* AuGaZr (110) surface in Pnma, #62, 6.9 Å slab: HSEsol+SOC work function 4.20 eV
* AgBaPdZn (11-20) surface in R3m, #160, 4.5 Å slab: r²SCAN+D3(BJ)-ATM (remark: doubtful) work function 3.27 eV
* Ba6FO5 (010) surface in C2/m, #12, 11.6 Å slab: r²SCAN+D3(BJ) work function 2.56 eV
* rhodium sesquisulfide (Rh2S3) in Pbcn, #60, (010) face, 8.9 Å slab: r2SCAN work function 5.61 eV
* AlPdRhZn (110) surface in P4mm, #99, 6.4 Å slab: LDA work function 5.02 eV
* SrAg2Zn in R-3m, (11-20) surface, 6.8 Å film: HSE06 work function 3.47 eV
* AuMg3Pd2Sc3 (10-10) surface in P-62m, #189, 6.2 Å slab: PBEsol work function 3.45 eV
* InTi3 (110) surface in Fm-3m, #225, 6.9 Å slab: HSE06 (remark: doubtful: the cell's symmetry or starting geometry may have kept it from a lower structure) work function 4.20 eV
* HfS4W (001) surface in P2_1, #4, 11.7 Å slab: TASK (remark: doubtful) work function 4.54 eV
* MgPSn, slab model of the (100) surface, ~9 Å thick, indexed on the ordered crystal's axes: rVV10 work function 3.75 eV
* GeOSc (100) surface in P4/nmm, #129, 7.4 Å slab: HSE06 work function 3.95 eV
* AuO3Ra2, slab model of the (001) surface, ~13 Å thick, indexed on the ordered crystal's axes: TM work function 1.32 eV